Computed values

* Al₂Cs₄S₅ in #2: r2SCAN+rVV10 average volume of cesium atoms by Bader partitioning 38.2 Å3, average volume of aluminum atoms by Bader partitioning 5.2 Å3, average volume of sulfur atoms by Bader partitioning 37.9 Å3
* ZrMg₆Ca in #123: DFT (r2SCAN) average volume of calcium atoms by Bader partitioning 16.4 Å3, average volume of magnesium atoms by Bader partitioning 18.8 Å3, average volume of zirconium atoms by Bader partitioning 65.5 Å3
* GaLiCl₃ in #62: DFT (r2SCAN) average volume of lithium atoms by Bader partitioning 4.0 Å3, average volume of gallium atoms by Bader partitioning 14.1 Å3, average volume of chlorine atoms by Bader partitioning 31.2 Å3
* Ba5SrTe6 in C2/m: r2SCAN+rVV10 average volume of barium atoms by Bader partitioning 29.6 Å3, average volume of strontium atoms by Bader partitioning 21.7 Å3, average volume of tellurium atoms by Bader partitioning 56.0 Å3
* WCr in Imma: DFT (r2SCAN) average volume of tungsten atoms by Bader partitioning 16.8 Å3, average volume of chromium atoms by Bader partitioning 11.1 Å3
* Al₄Cu₃PtY₂ in #115: DFT (r2SCAN) average volume of yttrium atoms by Bader partitioning 15.9 Å3, average volume of platinum atoms by Bader partitioning 29.9 Å3, average volume of copper atoms by Bader partitioning 23.6 Å3, average volume of aluminum atoms by Bader partitioning 10.3 Å3
* CrCo₂NaF₈ in #65: r2SCAN+U average volume of sodium atoms by Bader partitioning 7.5 Å3, average volume of cobalt atoms by Bader partitioning 9.5 Å3, average volume of chromium atoms by Bader partitioning 7.5 Å3, average volume of fluorine atoms by Bader partitioning 13.6 Å3
* Sr2Mg3H10 in C2/m: DFT (r2SCAN) average volume of strontium atoms by Bader partitioning 18.6 Å3, average volume of magnesium atoms by Bader partitioning 5.6 Å3, average volume of hydrogen atoms by Bader partitioning 11.8 Å3
* ordered Hg₀.₅Zn₀.₅Se in #31: r2SCAN+rVV10 average volume of mercury atoms by Bader partitioning 26.0 Å3, average volume of zinc atoms by Bader partitioning 15.0 Å3, average volume of selenium atoms by Bader partitioning 30.4 Å3
* Rb₅O₂Br in #63: r2SCAN+rVV10 average volume of rubidium atoms by Bader partitioning 30.0 Å3, average volume of oxygen atoms by Bader partitioning 22.0 Å3, average volume of bromine atoms by Bader partitioning 46.9 Å3
* InAc₂NaTe₄ in #10: r2SCAN+rVV10 average volume of sodium atoms by Bader partitioning 11.2 Å3, average volume of indium atoms by Bader partitioning 30.2 Å3, average volume of actinium atoms by Bader partitioning 27.7 Å3, average volume of tellurium atoms by Bader partitioning 51.7 Å3
* KSO3Cl in Pnma: DFT (r2SCAN) average volume of potassium atoms by Bader partitioning 20.5 Å3, average volume of sulfur atoms by Bader partitioning 4.8 Å3, average volume of chlorine atoms by Bader partitioning 28.2 Å3, average volume of oxygen atoms by Bader partitioning 18.2 Å3
* GaLa₄TeS₂ in #10: r2SCAN+rVV10 average volume of lanthanum atoms by Bader partitioning 24.0 Å3, average volume of gallium atoms by Bader partitioning 36.0 Å3, average volume of tellurium atoms by Bader partitioning 39.7 Å3, average volume of sulfur atoms by Bader partitioning 29.5 Å3
* C₁₈H₂₆Mo₄N₆O₁₄ in #2: r2SCAN+rVV10 average volume of nitrogen atoms by Bader partitioning 11.0 Å3, average volume of hydrogen atoms by Bader partitioning 5.3 Å3, average volume of molybdenum atoms by Bader partitioning 9.5 Å3, average volume of carbon atoms by Bader partitioning 7.4 Å3, average volume of oxygen atoms by Bader partitioning 17.1 Å3
* TaFeO₄ in #30: r2SCAN+U average volume of iron atoms by Bader partitioning 7.7 Å3, average volume of tantalum atoms by Bader partitioning 9.0 Å3, average volume of oxygen atoms by Bader partitioning 12.2 Å3
* Y₄SrSe₆ in #63: r2SCAN+rVV10 average volume of strontium atoms by Bader partitioning 19.2 Å3, average volume of yttrium atoms by Bader partitioning 15.7 Å3, average volume of selenium atoms by Bader partitioning 34.1 Å3